{"compound": "O2 adsorbed on bare IrO2(110)", "system": "coverage 0.83 per nm², intact", "method": "RPBE", "remark": "the thin slab distorts", "shortest O-Ir bond length between adsorbate and surface [Å]": 2.01}
{"compound": "OH adsorbed on Ir(111) already carrying 5.8 CH3C adsorbates per square nanometre", "system": "lateral cell area: 1.03 nm²", "method": "rev-vdW-DF2", "minimum adsorbate–surface O–Ir distance [Å]": 2.03, "internal O-H bond length of the adsorbate [Å]": 0.98}